Simulation summary

With HSE06 on r2SCAN geometries, we obtain for an O atom (bonded to 3 In and 1 Zn at 1.94 to 2.31 Å) in non-crystalline In–Ga–Zn oxide with [In]:[Ga]:[Zn] = 5:1:3 (quenched, defect-free, sample ID 1) (remark: such values missed their lab check; a learned potential made the glass) a C_Q (e²qQ/h) of ¹⁷O of 3.07 MHz.

With r2SCAN, we obtain for an O atom (bonded to 2 In, 1 Ga and 1 Zn; 3.99 Å from the defect) at an O vacancy holding one H (charge +1; as H on metal; the missing O was bonded to 2 Ga and 1 Zn; nearest metals Zn at 2.2 Å, Ga at 2.2 Å, Ga at 2.4 Å, Zn at 2.8 Å and Ga at 3.2 Å) in a-InGaZnO$_{4}$ (remark: such values missed their lab check; a learned potential made the glass) a C_Q (e²qQ/h) of ¹⁷O of 2.50 MHz and a quadrupolar asymmetry of 0.67.

With r2SCAN, we obtain for an O atom (bonded to 1 Ga and 3 Zn; 2.28 Å from the defect) at interstitial H (charge +1; as a hydroxyl; nearest metals Ga at 2.5 Å, Ga at 2.5 Å, Zn at 2.5 Å, Zn at 2.5 Å and Ga at 2.6 Å) in amorphous Ga-Zn oxide (Ga:Zn = 5:1) (remark: such values missed their lab check; a learned potential made the glass; includes a lasting rearrangement of the glass) a C_Q (e²qQ/h) of ¹⁷O of -1.95 MHz and a quadrupolar asymmetry of 0.77.

Calculations on an O atom (bonded to 2 In and 1 Ga; to 3 In and 1 Ga without the defect; 3.08 Å from the defect) at an O vacancy holding one H (charge -1; as H on metal; the missing O was bonded to 4 In; nearest metals Ga at 1.6 Å, In at 2.2 Å, In at 2.3 Å, In at 2.6 Å and In at 3.7 Å) in amorphous In-Ga mixed oxide with a molar In-to-Ga ratio of 3:1 with LAK on r2SCAN geometries (remark: such values missed their lab check; a learned potential made the glass; it may ionize in a larger cell; metals trap two of the electrons, and in HSE06 such forms are almost never as stable as charge +1) yield a C_Q (e²qQ/h) of ¹⁷O of 3.25 MHz.

With HSE06 on r2SCAN geometries, we obtain for an O atom (bonded to 3 In and 1 Zn; 3.35 Å from the defect) at an O vacancy holding one H (charge +1; as H on metal; the missing O was bonded to 1 In, 1 Ga and 2 Zn; nearest metals Zn at 1.8 Å, Zn at 2.1 Å, In at 2.5 Å, Ga at 2.9 Å and Zn at 3.4 Å) in non-crystalline In–Ga–Zn oxide with [In]:[Ga]:[Zn] = 4:2:3 (remark: such values missed their lab check; a learned potential made the glass; the sign means little, as η is near 1) a C_Q (e²qQ/h) of ¹⁷O of -2.32 MHz.

With r2SCAN, we obtain for an O atom (bonded to 1 In, 1 Ga and 2 Zn; 3.15 Å from the defect) at an O vacancy (charge +2; the missing O was bonded to 1 In, 1 Ga and 2 Zn; nearest metals In at 2.2 Å, Zn at 2.6 Å, Zn at 2.8 Å, Ga at 2.9 Å and Zn at 3.0 Å) in non-crystalline In–Ga–Zn oxide with [In]:[Ga]:[Zn] = 5:1:6 (remark: such values missed their lab check; a learned potential made the glass; the structure isn't a minimum in HSE06) a C_Q (e²qQ/h) of ¹⁷O of 2.75 MHz and a quadrupolar asymmetry of 0.81.

With HSE06 on r2SCAN geometries, we obtain for an O atom (bonded to 2 In and 1 Ga; 2.74 Å from the defect) at interstitial H (charge -1; as a hydroxyl; nearest metals Ga at 2.3 Å, In at 2.5 Å, In at 2.7 Å, In at 2.7 Å and In at 2.9 Å) in amorphous In-Ga mixed oxide with a molar In-to-Ga ratio of 1:1 (remark: such values missed their lab check; a learned potential made the glass; metals trap two of the electrons, and in HSE06 such forms are almost never as stable as charge +1) a C_Q (e²qQ/h) of ¹⁷O of 5.93 MHz.

Calculations on an O atom (bonded to 1 In and 2 Ga; to 2 In and 2 Ga without the defect; 1.64 Å from the defect) at interstitial H (charge -1; as a hydroxyl; nearest metals Zn at 2.4 Å, Ga at 2.5 Å, In at 2.5 Å, In at 3.0 Å and Ga at 3.2 Å) in non-crystalline In–Ga–Zn oxide with [In]:[Ga]:[Zn] = 2:2:1 with LAK on r2SCAN geometries (remark: such values missed their lab check; a learned potential made the glass; it may ionize in a larger cell; metals trap two of the electrons, and in HSE06 such forms are almost never as stable as charge +1; the sign means little, as η is near 1) yield a C_Q (e²qQ/h) of ¹⁷O of 3.67 MHz.